DFT results

intermetallic GaAl in R-3m, No. 166 was studied in DFT (PBEsol) (remark: doubtful), where its density of states within about 0.4 eV of the Fermi level equals 0.368 states/eV per atom.
BaPbSr2Sn4O12 in P4/mmm, No. 123 was studied in DFT-LDA (remark: doubtful), where its hole mass (harmonic mean over directions) equals 1.117 m_e.
Hf substituting for Zr in Zr3Ti2Si3 in P63/mcm (1 in 12) was studied in PET-OMat-S (machine-learned potential), where its substitution energy equals 0.09 eV.
Within DFT (PBE), the (100) surface of copper selenide Cu3Se2 in P-421m, No. 113 (slab thickness = 12.8 Å) is found to have a density of states within about 0.2 eV of the Fermi level of 0.733 states/eV per atom.
The (10-10) surface of scandium aluminum nitride ScAlN2 in R-3m, No. 166 (slab thickness = 4.4 Å) was studied in DFT (PBEsol), where its surface energy equals 2.91 J/m2.
Within DFT-LDA, the indium gallium aluminum oxide InGaAl2O6 in R3, No. 146 is found to have a theoretical band gap of 3.16 eV.
Within HSE06@PBE, a (110) film of InP (about 10 Å thick, with N for the outermost P) is found to have an ionization energy of 5.23 eV.
Within PBE+D3(BJ), v_Mg^0 in magnesium lead iodide MgPbI4 in P-3m1, No. 164 (24-atom supercell, referenced to the pure elements) is found to have a defect formation energy of 4.64 eV.